Computed values

Within r²SCAN+rVV10, amorphous In₀.₆₈Zn₀.₃₂O₁.₃₄ (remark: a learned potential made the glass; this method failed its lab check; its conductivities tend to be low) is found to have a kAF (T = 100 K) of 0.468 W/m·K, a kAF (T = 150 K) of 0.610 W/m·K, a kAF (T = 200 K) of 0.705 W/m·K, a kAF (T = 250 K) of 0.770 W/m·K, a kAF (T = 400 K) of 0.865 W/m·K and a kAF (T = 500 K) of 0.892 W/m·K.

Within r²SCAN+rVV10, amorphous Si₀.₈₄Ca₀.₀₉B₀.₀₇O₁.₈₇₅ (remark: a learned potential made the glass; this method failed its lab check; its conductivities tend to be low) is found to have a kAF (T = 100 K) of 0.452 W/m·K, a kAF (T = 150 K) of 0.625 W/m·K, a kAF (T = 200 K) of 0.746 W/m·K, a kAF (T = 250 K) of 0.833 W/m·K, a kAF (T = 400 K) of 0.990 W/m·K and a kAF (T = 500 K) of 1.05 W/m·K.

amorphous Sn10Te90 was studied in r²SCAN+rVV10 (remark: a learned potential made the glass; this method failed its lab check; its conductivities tend to be low), where its kAF (T = 100 K) equals 0.141 W/m·K, its kAF (T = 150 K) equals 0.145 W/m·K, its kAF (T = 200 K) equals 0.147 W/m·K, its kAF (T = 250 K) equals 0.148 W/m·K, its kAF (T = 400 K) equals 0.149 W/m·K and its kAF (T = 500 K) equals 0.149 W/m·K.

amorphous HfScSiOxNy (Hf:Sc:Si = 56:33:11, O:N = 50:50) was studied in r²SCAN+rVV10 (remark: a learned potential made the glass; this method failed its lab check; its conductivities tend to be low), where its kAF (T = 600 K) equals 0.934 W/m·K.